Relaxed structures from a DFT study of Ga on Si's site near the interface of amorphous SiO2 on amorphous InGaZnO4 (model 2)

They can include metastable forms and reference structures, such as a clean host or a free molecule. Learned potentials proposed many of the starting structures, and made any amorphous part.

A periodic cell (Ga21In20O150Si34Zn20, net moment 1 μB), relaxed in HSE06:
245
Lattice="11 0 0 0 11 0 0 0 26.7144" pbc="T T T"
In 8.357 5.69 0.038
O 6.938 1.413 0.106
O 3.526 9.075 0.133
In 10.988 9.052 0.067
Zn 9.004 1.157 0.201
O 7.225 3.903 0.519
Zn 10.704 3.522 0.628
O 6.739 6.878 0.724
Zn 5.87 0.112 0.932
O 6.799 9.443 0.914
O 9.738 10.562 0.977
Ga 2.541 10.533 1.133
Zn 2.673 7.583 1.229
O 9.773 7.861 1.332
O 9.489 2.396 1.746
Zn 2.335 2.579 1.739
O 3.98 6.276 1.703
O 4.23 0.034 1.807
O 1.456 9.182 1.822
O 0.981 4.077 2.035
O 9.06 5.329 2.045
O 1.631 0.868 2.173
Zn 10.721 6.55 2.327
In 8.504 9.238 2.257
Zn 10.547 0.754 2.432
In 7.891 3.429 2.584
In 5.747 6.661 2.577
O 1.504 6.838 2.936
O 3.52 3.36 2.969
In 2.864 5.278 3.194
O 6.598 2.021 3.382
O 7.472 7.642 3.443
Ga 4.556 10.275 3.483
O 8.923 10.816 3.528
O 6.759 5.075 3.629
Ga 1.63 8.594 3.641
O 3.526 8.773 3.73
In 0.082 3.63 3.837
Ga 8.498 5.984 3.792
O 6.351 10.195 3.776
Zn 4.799 2.405 4.021
O 0.139 1.653 4.228
Zn 1.9 0.834 4.279
Ga 7.356 0.668 4.414
O 9.146 4.06 4.368
O 4.446 6.274 4.411
O 10.077 6.7 4.398
O 3.853 0.632 4.514
O 0.91 10.014 4.619
Zn 10.078 0.102 5.14
O 1.541 4.663 5.082
Zn 6.881 8.681 5.11
Ga 5.734 5.15 5.315
Ga 3.711 7.723 5.454
O 1.78 7.787 5.539
O 8.611 1.34 5.638
O 4.558 3.671 5.585
O 5.026 9.011 5.972
Ga 2.765 3.638 6.132
In 0.243 6.354 6.101
O 6.632 6.722 6.127
O 8.307 9.563 6.096
O 6.16 0.964 6.251
O 2.328 1.834 6.26
In 9.004 3.242 6.378
O 7.04 4.221 6.393
In 4.312 0.057 6.521
Ga 1.085 9.494 6.463
O 10.988 10.985 6.918
O 3.942 6.689 7.03
O 9.539 5.314 7.079
Zn 7.849 0.383 7.277
Zn 6.148 2.692 7.266
Ga 7.727 5.788 7.311
O 2.689 9.887 7.262
Ga 0.871 1.508 7.398
O 10.846 3.023 7.376
O 10.861 8.334 7.437
Zn 5.545 7.735 7.489
Ga 9.039 8.831 7.571
O 2.798 4.127 7.889
O 8.039 2.274 8.118
O 1.037 6.101 8.159
O 8.199 7.39 8.337
Ga 2.94 5.962 8.358
O 4.395 0.609 8.59
Zn 10.919 4.532 8.595
O 8.36 10.112 8.775
Zn 3.311 2.52 8.877
O 5.385 3.066 8.996
O 1.631 1.472 9.075
O 7.159 5.257 9.053
O 5.406 8.732 9.053
Ga 0.633 7.815 9.221
In 3.531 9.695 9.167
O 2.541 7.737 9.542
Ga 8.593 2.691 9.796
O 4.134 5.752 9.806
Ga 8.677 6.18 9.81
Ga 5.624 4.652 9.902
O 0.481 9.566 10.04
Zn 9.816 10.565 10.012
O 9.471 4.385 10.115
O 9.942 1.5 10.183
O 10.29 7.075 10.223
In 7.022 8.957 10.277
In 5.269 1.34 10.394
Ga 0.673 1.981 10.53
O 3.696 2.633 10.855
O 1.034 3.778 10.887
O 3.455 10.549 11.048
O 7.338 2.141 11.074
Ga 3.66 7.06 11.134
O 7.84 7.128 11.169
O 6.079 10.626 11.277
O 8.705 9.723 11.506
Ga 2.73 3.885 11.684
O 5.889 4.744 11.731
In 1.542 10.09 11.743
Zn 10.561 4.655 11.9
O 5.257 7.844 11.869
O 0.908 1.08 12.104
O 2.971 5.66 12.248
In 9.619 7.933 12.24
O 2.67 8.242 12.274
In 7.622 0.392 12.4
Zn 6.872 3.367 12.642
In 4.369 9.623 12.723
O 10.744 6.294 12.819
In 6.65 6.409 12.759
Zn 1.422 7.04 13.177
O 0.278 9.033 13.302
O 6.19 1.784 13.456
O 2.588 3.413 13.458
O 8.036 4.683 13.518
O 10.29 3.387 13.555
O 8.125 7.56 13.819
O 2.41 10.459 13.791
O 8.922 0.614 13.867
In 0.939 2.095 13.885
O 5.549 10.436 14.167
In 3.442 5.086 14.271
O 5.247 6.229 14.416
Si 9.134 4.022 14.534
Si 1.107 9.836 14.479
Si 5.598 0.949 14.721
O 0.136 0.044 14.993
O 2.157 6.503 15.097
O 4.155 1.539 15.167
Si 9.498 10.91 15.158
O 8.28 2.959 15.415
Si 8.156 8.042 15.363
O 9.005 9.403 15.379
O 1.646 2.437 15.726
O 9.851 4.936 15.666
Si 5.283 7.236 15.717
O 4.006 8.232 15.671
O 6.59 8.135 15.808
O 1.415 8.91 15.761
O 6.565 1.096 16.026
Si 3.178 2.396 16.098
O 3.888 3.972 16.142
Si 2.494 7.765 16.063
O 9.148 0.719 16.5
Si 7.952 1.796 16.48
O 8.813 7.106 16.473
Si 9.47 5.742 17.02
O 5.064 6.222 16.962
Si 4.67 4.726 17.407
O 3.231 1.905 17.622
O 2.483 7.534 17.664
O 5.965 3.915 17.818
O 8.355 4.97 17.926
O 7.929 2.352 17.994
O 10.713 6.053 17.97
O 0.812 0.753 18.371
Si 7.432 3.792 18.502
O 3.664 4.8 18.642
Si 2.093 1.72 18.743
Si 2.644 7.952 19.193
O 9.875 9.831 19.221
O 1.492 3.116 19.256
Si 10.901 0.06 19.533
O 3.138 9.44 19.467
Ga 10.742 6.316 19.749
O 2.977 1.031 19.918
O 1.253 7.562 20.025
O 7.356 3.836 20.111
O 3.512 6.947 20.082
Si 3.809 5.35 20.156
O 10.024 1.176 20.338
O 9.651 7.522 20.489
O 1.026 10.434 20.54
Si 2.62 10.59 20.516
Si 9.285 9.059 20.575
Si 1.344 3.816 20.71
O 0.15 4.866 20.708
O 5.301 5.291 20.681
O 7.692 9.177 20.922
O 2.749 4.58 21.06
Si 6.508 4.458 21.345
Si 9.44 0.648 21.767
O 1.202 2.627 21.797
O 9.847 10.045 21.798
O 7.819 0.627 21.887
O 3.205 10.469 21.984
O 5.83 3.296 22.235
O 7.372 5.473 22.214
Si 7.277 10.104 22.207
O 5.687 9.971 22.312
O 10.08 1.548 22.935
Si 4.414 10.643 23.021
Si 0.531 2.219 23.191
O 4.823 1.157 23.371
O 9.618 5.008 23.402
O 8.79 7.425 23.358
Si 8.262 5.896 23.496
Si 5.275 2.676 23.6
O 7.883 9.78 23.684
O 1.399 1.183 24.085
O 3.932 3.411 24.182
O 0.517 3.502 24.152
O 0.938 6.019 24.287
Si 8.875 8.685 24.369
O 3.936 9.928 24.373
Si 10.789 4.89 24.474
O 6.433 2.836 24.731
O 3.207 7.375 24.794
O 10.314 9.165 24.841
O 7.528 5.641 24.881
Si 2.052 6.4 25.391
Si 4.008 8.669 25.371
O 5.58 8.302 25.467
Si 1.205 1.282 25.696
Si 3.449 3.552 25.715
O 8.162 8.203 25.772
O 2.758 4.993 25.923
O 10.224 4.885 26.017
O 10.782 1.86 26.186
O 2.367 2.399 26.266
O 1.527 10.83 26.309
Si 6.34 2.88 26.352
Si 6.754 8.227 26.541
O 1.307 7.173 26.594
O 4.746 3.181 26.654

A periodic cell (Ga21In20O150Si34Zn20, net moment 1 μB), relaxed in HSE06:
245
Lattice="11 0 0 0 11 0 0 0 26.7144" pbc="T T T"
In 8.356 5.71 0.046
O 6.939 1.432 0.134
O 3.518 9.07 0.147
In 10.977 9.056 0.057
Zn 9.007 1.167 0.199
O 7.219 3.922 0.536
Zn 10.71 3.528 0.619
O 6.727 6.887 0.726
Zn 5.864 0.12 0.928
O 6.793 9.453 0.914
O 9.732 10.568 0.973
Ga 2.532 10.535 1.122
Zn 2.663 7.583 1.233
O 9.761 7.864 1.326
O 9.498 2.405 1.749
Zn 2.338 2.579 1.73
O 3.971 6.275 1.706
O 4.222 0.042 1.801
O 1.443 9.19 1.821
O 0.986 4.083 2.031
O 9.061 5.338 2.053
O 1.626 0.871 2.168
Zn 10.715 6.561 2.325
In 8.496 9.243 2.253
Zn 10.549 0.755 2.425
In 7.894 3.434 2.585
In 5.741 6.66 2.578
O 1.497 6.842 2.938
O 3.508 3.355 2.982
In 2.855 5.276 3.191
O 6.601 2.029 3.387
O 7.465 7.646 3.443
Ga 4.552 10.277 3.472
O 8.922 10.816 3.529
O 6.758 5.079 3.632
Ga 1.627 8.6 3.637
O 3.524 8.774 3.727
In 0.079 3.628 3.825
Ga 8.495 5.992 3.795
O 6.347 10.199 3.772
Zn 4.8 2.406 4.02
O 0.141 1.654 4.229
Zn 1.902 0.836 4.269
Ga 7.355 0.67 4.413
O 9.149 4.063 4.371
O 4.444 6.271 4.413
O 10.07 6.712 4.403
O 3.853 0.632 4.508
O 0.91 10.017 4.62
Zn 10.083 0.105 5.135
O 1.537 4.661 5.082
Zn 6.878 8.685 5.106
Ga 5.735 5.15 5.316
Ga 3.709 7.722 5.45
O 1.779 7.788 5.538
O 8.613 1.338 5.637
O 4.562 3.669 5.589
O 5.025 9.008 5.971
Ga 2.765 3.637 6.127
In 0.245 6.352 6.095
O 6.637 6.719 6.131
O 8.298 9.56 6.106
O 6.162 0.96 6.245
O 2.333 1.832 6.259
In 9.007 3.239 6.375
O 7.043 4.22 6.393
In 4.311 0.055 6.511
Ga 1.085 9.492 6.461
O 10.987 10.982 6.918
O 3.942 6.689 7.029
O 9.543 5.311 7.083
Zn 7.851 0.376 7.274
Zn 6.149 2.687 7.255
Ga 7.731 5.784 7.313
O 2.689 9.884 7.26
Ga 0.875 1.503 7.393
O 10.847 3.016 7.376
O 10.861 8.33 7.438
Zn 5.548 7.732 7.484
Ga 9.04 8.826 7.574
O 2.798 4.123 7.886
O 8.042 2.267 8.117
O 1.041 6.098 8.155
O 8.206 7.385 8.348
Ga 2.943 5.957 8.355
O 4.403 0.597 8.582
Zn 10.922 4.529 8.585
O 8.362 10.106 8.782
Zn 3.317 2.515 8.869
O 5.388 3.057 8.986
O 1.638 1.466 9.069
O 7.166 5.249 9.056
O 5.413 8.716 9.056
Ga 0.638 7.806 9.216
In 3.541 9.682 9.157
O 2.547 7.729 9.542
Ga 8.598 2.68 9.793
O 4.136 5.742 9.803
Ga 8.687 6.168 9.813
Ga 5.627 4.642 9.893
O 0.48 9.553 10.039
Zn 9.82 10.558 10.016
O 9.48 4.373 10.117
O 9.948 1.493 10.184
O 10.304 7.057 10.228
In 7.033 8.943 10.276
In 5.274 1.322 10.382
Ga 0.681 1.977 10.523
O 3.708 2.623 10.848
O 1.052 3.771 10.888
O 3.47 10.539 11.039
O 7.34 2.123 11.069
Ga 3.672 7.052 11.132
O 7.859 7.114 11.18
O 6.087 10.612 11.276
O 8.712 9.707 11.515
Ga 2.752 3.881 11.678
O 5.891 4.736 11.723
In 1.556 10.081 11.728
Zn 10.584 4.653 11.891
O 5.274 7.833 11.867
O 0.919 1.068 12.091
In 9.646 7.92 12.236
O 2.988 5.654 12.251
O 2.686 8.236 12.272
In 7.627 0.377 12.402
Zn 6.852 3.345 12.623
In 4.38 9.614 12.72
O 10.767 6.28 12.829
In 6.661 6.394 12.754
Zn 1.45 7.027 13.188
O 0.294 9.03 13.29
O 2.62 3.399 13.45
O 6.199 1.768 13.466
O 8.039 4.64 13.505
O 10.313 3.36 13.553
O 8.168 7.506 13.845
O 2.424 10.467 13.774
O 8.926 0.6 13.872
In 0.983 2.072 13.872
O 5.569 10.417 14.165
In 3.465 5.071 14.277
O 5.283 6.21 14.412
Si 9.136 3.971 14.504
Si 1.131 9.829 14.466
Si 5.605 0.928 14.727
O 0.156 0.035 14.984
O 2.187 6.496 15.092
O 4.161 1.511 15.178
Si 9.523 10.9 15.155
O 8.302 2.937 15.434
Si 8.19 8.035 15.368
O 9.039 9.386 15.376
O 9.829 4.927 15.64
O 4.045 8.223 15.639
O 1.659 2.444 15.716
Si 5.307 7.216 15.716
O 1.447 8.896 15.734
O 6.637 8.09 15.834
O 6.576 1.073 16.03
Si 3.188 2.378 16.108
O 3.912 3.948 16.141
Si 2.535 7.762 16.069
O 9.164 0.695 16.503
Si 7.963 1.763 16.488
O 8.887 7.131 16.524
O 5.088 6.197 16.949
Si 9.387 5.691 16.971
Si 4.686 4.709 17.41
O 3.223 1.884 17.627
O 2.516 7.52 17.644
O 6.007 3.914 17.79
O 7.939 2.314 18.006
O 8.403 4.913 17.96
O 10.678 5.964 18.025
O 0.797 0.762 18.391
Si 7.429 3.737 18.533
O 3.695 4.757 18.646
Si 2.091 1.715 18.762
O 1.497 3.131 19.238
Si 2.593 7.936 19.221
O 9.855 9.845 19.237
O 3.085 9.456 19.466
Si 10.885 0.073 19.56
O 2.971 1.041 19.939
O 3.696 7.015 19.943
O 1.177 7.68 19.872
Ga 10.839 6.536 20.013
O 7.345 3.807 20.129
Si 3.813 5.434 20.124
O 9.976 1.192 20.335
O 9.456 7.527 20.494
Si 2.595 10.586 20.522
O 0.039 4.856 20.575
Si 9.213 9.095 20.575
O 0.994 10.523 20.611
Si 1.312 3.884 20.658
O 5.266 5.223 20.724
O 7.625 9.275 20.91
O 2.646 4.758 20.995
Si 6.488 4.425 21.369
Si 9.422 0.675 21.779
O 1.192 2.731 21.79
O 9.797 10.061 21.807
O 7.805 0.684 21.947
O 3.179 10.48 21.998
O 7.358 5.443 22.229
Si 7.248 10.159 22.232
O 5.844 3.244 22.257
O 5.663 10.021 22.357
O 10.1 1.572 22.926
Si 4.369 10.662 23.046
Si 0.543 2.26 23.175
O 4.761 1.17 23.441
O 9.624 5.034 23.397
O 8.755 7.432 23.356
Si 8.249 5.896 23.498
Si 5.264 2.676 23.63
O 7.862 9.793 23.699
O 1.415 1.22 24.068
O 0.512 3.518 24.17
O 3.94 3.458 24.199
O 0.933 6.035 24.29
Si 8.854 8.692 24.365
O 3.893 9.93 24.391
Si 10.784 4.907 24.481
O 6.427 2.837 24.757
O 3.206 7.37 24.809
O 10.299 9.162 24.834
O 7.532 5.633 24.891
Si 2.042 6.408 25.4
Si 3.995 8.672 25.38
O 5.571 8.319 25.469
Si 1.208 1.294 25.679
Si 3.445 3.571 25.728
O 8.152 8.204 25.774
O 2.735 5.001 25.946
O 10.22 4.901 26.023
O 10.784 1.865 26.181
O 2.369 2.406 26.267
O 1.525 10.84 26.293
Si 6.334 2.895 26.374
Si 6.743 8.236 26.542
O 1.293 7.184 26.599
O 4.738 3.199 26.676

A periodic cell (Ga21In20O150Si34Zn20, charge +1), relaxed in HSE06:
245
Lattice="11 0 0 0 11 0 0 0 26.7144" pbc="T T T"
O 6.956 1.395 0.136
In 0.085 8.999 0.058
O 3.552 9.073 0.146
Zn 8.999 1.187 0.197
O 7.231 3.875 0.53
Zn 10.689 3.512 0.612
O 6.755 6.859 0.726
Zn 5.872 0.072 0.895
O 6.819 9.413 0.928
Ga 2.586 10.527 1.129
O 9.758 10.583 1.054
Zn 2.717 7.572 1.219
O 9.842 7.847 1.31
Zn 2.311 2.611 1.664
O 3.987 6.236 1.694
O 4.266 0.025 1.837
O 9.506 2.36 1.77
O 1.485 9.197 1.827
O 0.947 4.093 2.023
O 9.06 5.32 2.029
O 1.661 0.883 2.185
In 8.498 9.099 2.239
Zn 10.756 6.482 2.289
Zn 10.647 0.729 2.44
In 7.901 3.41 2.577
In 5.754 6.615 2.555
O 1.527 6.848 2.91
O 3.441 3.354 2.967
In 2.858 5.287 3.205
O 6.553 2.087 3.448
O 7.473 7.623 3.431
O 9.279 10.645 3.39
Ga 4.624 10.265 3.509
O 6.779 5.065 3.621
Ga 1.668 8.585 3.636
O 3.578 8.771 3.729
In 0.1 3.602 3.832
Ga 8.52 5.953 3.78
O 6.456 10.268 3.818
Zn 4.724 2.443 3.994
O 0.122 1.592 4.176
Zn 1.93 0.824 4.338
O 9.156 4.009 4.352
O 4.459 6.266 4.399
O 10.107 6.651 4.367
O 3.917 0.618 4.55
O 0.959 10.007 4.628
Ga 7.09 0.817 4.655
O 1.539 4.655 5.067
Zn 6.938 8.654 5.112
Zn 9.995 10.886 5.177
Ga 5.742 5.15 5.3
Ga 3.752 7.722 5.453
O 1.816 7.769 5.518
O 8.62 1.262 5.594
O 4.553 3.675 5.583
O 8.538 9.468 5.904
O 5.084 9.027 5.955
Ga 2.758 3.646 6.132
In 0.25 6.341 6.107
O 6.645 6.731 6.093
O 2.287 1.842 6.194
O 6.172 0.994 6.338
In 9.024 3.25 6.36
O 7.051 4.221 6.356
Ga 1.127 9.459 6.458
In 4.322 0.032 6.569
O 10.996 10.98 6.857
O 9.547 5.304 7.038
O 3.971 6.697 7.027
Zn 6.131 2.784 7.314
O 10.859 3.031 7.344
Ga 7.752 5.802 7.276
O 2.706 9.87 7.273
Zn 7.922 0.501 7.397
Ga 0.862 1.508 7.38
O 10.905 8.325 7.419
Zn 5.578 7.727 7.505
Ga 9.082 8.831 7.533
O 2.811 4.13 7.882
O 8.048 2.35 8.102
O 1.045 6.083 8.149
O 8.211 7.401 8.271
Ga 2.948 5.981 8.358
O 4.377 0.627 8.598
Zn 10.964 4.503 8.648
O 8.418 10.148 8.651
Zn 3.297 2.528 8.891
O 1.622 1.46 9.042
O 5.372 3.084 9.025
O 7.144 5.284 9.004
O 5.414 8.784 9.02
Ga 0.632 7.819 9.229
In 3.519 9.7 9.206
O 2.531 7.739 9.533
Ga 8.589 2.7 9.822
O 4.153 5.791 9.791
Ga 8.667 6.188 9.783
Ga 5.632 4.683 9.906
O 0.453 9.57 10.033
Zn 9.757 10.539 10.032
O 9.937 1.486 10.112
O 9.455 4.39 10.097
O 10.264 7.086 10.185
In 5.241 1.36 10.437
Ga 0.662 1.962 10.513
In 6.856 8.869 10.453
O 1.009 3.781 10.81
O 3.645 2.624 10.85
O 7.327 2.128 11.067
O 3.425 10.543 11.073
Ga 3.651 7.051 11.159
O 7.82 7.073 11.167
O 6.026 10.646 11.293
O 8.622 9.69 11.472
Ga 2.687 3.888 11.68
O 5.896 4.736 11.718
In 1.504 10.087 11.747
O 5.272 7.878 11.848
Zn 10.55 4.637 11.909
O 0.882 1.083 12.091
O 2.977 5.646 12.241
In 9.602 7.923 12.234
O 2.663 8.228 12.282
In 7.548 0.365 12.454
Zn 6.877 3.361 12.648
O 10.754 6.299 12.769
In 6.659 6.365 12.8
In 4.287 9.618 12.81
Zn 1.411 7.037 13.234
O 0.26 9.034 13.283
O 2.52 3.415 13.437
O 6.141 1.806 13.451
O 10.276 3.393 13.535
O 8.038 4.688 13.492
O 8.947 0.622 13.812
O 8.12 7.565 13.793
O 2.389 10.449 13.787
In 0.904 2.08 13.899
O 5.57 10.461 14.144
In 3.402 5.053 14.304
O 5.218 6.207 14.38
Si 9.129 4.033 14.531
Si 1.086 9.822 14.484
Si 5.572 0.97 14.734
O 0.121 0.042 14.975
O 2.131 6.492 15.093
Si 9.48 10.922 15.134
O 4.117 1.519 15.177
Si 8.139 8.047 15.347
O 8.958 9.425 15.327
O 8.263 2.958 15.378
O 9.836 4.953 15.647
O 3.981 8.216 15.59
O 1.625 2.43 15.724
Si 5.255 7.218 15.689
O 1.391 8.883 15.742
O 6.565 8.118 15.757
O 6.553 1.119 16.018
Si 3.148 2.377 16.13
O 3.862 3.95 16.147
Si 2.484 7.752 16.086
O 8.82 7.129 16.442
O 9.133 0.735 16.467
Si 7.943 1.817 16.474
O 5.046 6.197 16.917
Si 9.459 5.76 17.019
Si 4.651 4.716 17.417
O 3.2 1.891 17.646
O 2.537 7.543 17.657
O 5.946 3.893 17.804
O 8.294 4.997 17.861
O 7.941 2.376 17.979
O 10.687 6.046 17.965
O 0.792 0.775 18.418
Si 7.42 3.812 18.485
O 3.665 4.796 18.654
Si 2.082 1.732 18.799
Si 2.576 7.936 19.241
O 1.498 3.143 19.283
O 9.862 9.847 19.256
O 3.072 9.458 19.478
Si 10.883 0.077 19.579
Ga 10.812 6.459 19.739
O 1.182 7.641 19.922
O 2.972 1.043 19.962
O 3.674 7.022 19.987
O 7.367 3.855 20.094
Si 3.817 5.438 20.144
O 9.968 1.184 20.367
O 9.524 7.5 20.485
Si 2.59 10.586 20.533
Si 9.252 9.051 20.582
O 0.99 10.531 20.639
Si 1.327 3.909 20.701
O 0.108 4.922 20.676
O 5.288 5.258 20.715
O 7.655 9.219 20.928
O 2.713 4.706 21.047
Si 6.526 4.468 21.334
Si 9.424 0.644 21.8
O 1.203 2.727 21.822
O 9.8 10.032 21.837
O 7.806 0.644 21.979
O 3.183 10.467 22.011
O 7.395 5.496 22.199
Si 7.261 10.113 22.23
O 5.903 3.29 22.256
O 5.674 9.971 22.359
O 10.101 1.541 22.958
Si 4.393 10.654 23.024
Si 0.544 2.234 23.18
O 4.808 1.167 23.389
O 9.621 4.968 23.419
O 8.883 7.407 23.412
Si 8.286 5.892 23.475
Si 5.303 2.672 23.59
O 7.848 9.741 23.718
O 1.415 1.185 24.081
O 3.969 3.429 24.188
O 0.522 3.47 24.22
O 0.943 6.007 24.302
Si 8.877 8.691 24.383
O 3.932 9.955 24.406
Si 10.798 4.871 24.478
O 6.448 2.805 24.751
O 3.22 7.377 24.805
O 7.52 5.643 24.856
O 10.282 9.26 24.912
Si 2.074 6.384 25.381
Si 4.018 8.678 25.363
O 5.589 8.302 25.473
Si 1.211 1.272 25.679
Si 3.468 3.546 25.707
O 8.185 8.179 25.796
O 2.775 4.985 25.936
O 10.231 4.885 26.03
O 10.787 1.819 26.221
O 2.369 2.397 26.271
O 1.537 10.827 26.329
Si 6.339 2.856 26.357
Si 6.764 8.202 26.532
O 1.337 7.166 26.597
O 4.747 3.154 26.674
In 8.349 5.655 26.708
